Formula & Symmetry & Case & Theory & Remark & Result \\
\hline
AlTi & P4/mmm, No. 123 & free-standing 0.78 nm diameter [001] nanowire, indices of the four-atom cell, 12 atoms per repeat, as Al6Ti6, 300 K, current along the wire & PBEsol on rescaled r2SCAN geometries & not checked against measurements; very sensitive to the Fermi level & ballistic quantum conductance at ΔE_F = -0.2 eV 5.83 G₀; ballistic quantum conductance at ΔE_F = -0.1 eV 4.40 G₀; ballistic quantum conductance at ΔE_F = +0.1 eV 2.95 G₀; ballistic quantum conductance at ΔE_F = +0.2 eV 5.59 G₀ \\
NiSi2 & Fm-3m, No. 225 & free-standing 0.63 nm diameter [110] nanowire, 9 atoms per repeat, as Ni3Si6, 300 K, current along the wire & PBEsol on rescaled r2SCAN geometries & not checked against measurements & ballistic quantum conductance at ΔE_F = -0.2 eV 5.74 G₀; ballistic quantum conductance at ΔE_F = -0.1 eV 4.92 G₀; ballistic quantum conductance at ΔE_F = +0.1 eV 4.40 G₀; ballistic quantum conductance at ΔE_F = +0.2 eV 4.69 G₀ \\
CoSi2 & Fm-3m & free-standing 0.87 nm diameter [110] nanowire, 18 atoms per repeat, as Co6Si12, 300 K, current along the wire & PBEsol on rescaled r2SCAN geometries & not checked against measurements & ballistic quantum conductance at ΔE_F = -0.2 eV 8.04 G₀; ballistic quantum conductance at ΔE_F = -0.1 eV 6.49 G₀; ballistic quantum conductance at ΔE_F = +0.1 eV 5.03 G₀; ballistic quantum conductance at ΔE_F = +0.2 eV 5.13 G₀ \\
RhSi & Pnma & free-standing 1.06 nm diameter [010] nanowire, 20 atoms per repeat, as Rh10Si10, 300 K, current along the wire & r2SCAN meta-GGA & not checked against measurements; partly reconstructed from the ideal cut; another spin state competes & ballistic quantum conductance at ΔE_F = -0.2 eV 5.53 G₀; ballistic quantum conductance at ΔE_F = -0.1 eV 5.71 G₀; ballistic quantum conductance at ΔE_F = +0.1 eV 6.03 G₀; ballistic quantum conductance at ΔE_F = +0.2 eV 5.67 G₀ \\
RhAl & Pm-3m & free-standing 1.52 nm diameter [110] nanowire, 58 atoms per repeat, as Al29Rh29, 300 K, current along the wire & r2SCAN meta-GGA & not checked against measurements; magnetic here, unlike the bulk, perhaps spuriously; its moments gain little, and may vanish with more k-points; the k-mesh may miscount a channel & ballistic conductance G_b 7.79 G₀; ballistic electrical conductance divided by cross-section area 0.332 ×10¹⁵ S/m²; ballistic conductance per unit area relative to bulk 0.807; σ/σ_bulk (same constant τ) 0.448; percentage of ballistic conductance carried by majority-spin electrons 51 % \\
CoSi & P2_13, No. 198 & free-standing 0.78 nm diameter [100] nanowire, 20 atoms per repeat, as Co10Si10, 300 K, current along the wire & r2SCAN meta-GGA & not checked against measurements; magnetic here, unlike the bulk, perhaps spuriously; functionals differ widely on its moments & ballistic quantum conductance at ΔE_F = -0.2 eV 2.54 G₀; ballistic quantum conductance at ΔE_F = -0.1 eV 2.30 G₀; ballistic quantum conductance at ΔE_F = +0.1 eV 1.46 G₀; ballistic quantum conductance at ΔE_F = +0.2 eV 1.59 G₀ \\
NbP & I4_1md, No. 109 & free-standing 1.21 nm diameter [100] nanowire, 24 atoms per repeat, as Nb12P12, 300 K, current along the wire & RPBE on rescaled r2SCAN geometries & not checked against measurements & ballistic quantum conductance at ΔE_F = -0.2 eV 4.64 G₀; ballistic quantum conductance at ΔE_F = -0.1 eV 5.27 G₀; ballistic quantum conductance at ΔE_F = +0.1 eV 6.72 G₀; ballistic quantum conductance at ΔE_F = +0.2 eV 6.72 G₀ \\
AlMo3 & Pm-3n, No. 223 & free-standing 0.79 nm diameter [100] nanowire, 16 atoms per repeat, as Al4Mo12, 300 K, current along the wire & RPBE on rescaled r2SCAN geometries & not checked against measurements & ballistic conductance G_b 6.39 G₀; ballistic electrical conductance divided by cross-section area 0.994 ×10¹⁵ S/m²; ballistic conductance per unit area relative to bulk 1.76; σ/σ_bulk (same constant τ) 1.39; percentage of ballistic conductance carried by majority-spin electrons 58 % \\
Mo3Si & Pm-3n & free-standing 0.42 nm diameter [111] nanowire, 8 atoms per repeat, as Mo6Si2, 300 K, current along the wire & RPBE on rescaled r2SCAN geometries & not checked against measurements; partly reconstructed from the ideal cut & ballistic quantum conductance at ΔE_F = -0.2 eV 0.101 G₀; ballistic quantum conductance at ΔE_F = -0.1 eV 0.0023 G₀; ballistic quantum conductance at ΔE_F = +0.1 eV 0.0043 G₀; ballistic quantum conductance at ΔE_F = +0.2 eV 0.172 G₀ \\
Pt & Fm-3m, No. 225 & free-standing 0.98 nm diameter [110] nanowire, 14 atoms per repeat, 300 K, current along the wire & RPBE on rescaled PBEsol geometries & not checked against measurements & ballistic quantum conductance at ΔE_F = -0.2 eV 15.1 G₀; ballistic quantum conductance at ΔE_F = -0.1 eV 13.1 G₀; ballistic quantum conductance at ΔE_F = +0.1 eV 12.9 G₀; ballistic quantum conductance at ΔE_F = +0.2 eV 12.5 G₀ \\
WC & P-6m2, No. 187 & free-standing 1.33 nm diameter [0001] nanowire, 38 atoms per repeat, as W19C19, 300 K, current along the wire & PBEsol on rescaled r2SCAN geometries & not checked against measurements; partly reconstructed from the ideal cut; functionals differ widely on its moments; the k-mesh may miscount a channel & ballistic conductance G_b 11.2 G₀; ballistic electrical conductance divided by cross-section area 0.624 ×10¹⁵ S/m²; ballistic conductance per unit area relative to bulk 2.54; σ/σ_bulk (same constant τ) 1.71 \\
Ta & Im-3m & free-standing 1.33 nm diameter [110] nanowire, 36 atoms per repeat, 300 K, current along the wire & PBEsol + non-self-consistent spin-orbit coupling on rescaled r2SCAN geometries & not checked against measurements; functionals differ widely on its moments; the k-mesh may miscount a channel & ballistic conductance G_b 7.57 G₀; ballistic electrical conductance divided by cross-section area 0.428 ×10¹⁵ S/m²; ballistic conductance per unit area relative to bulk 0.237; σ/σ_bulk (same constant τ) 0.0601 \\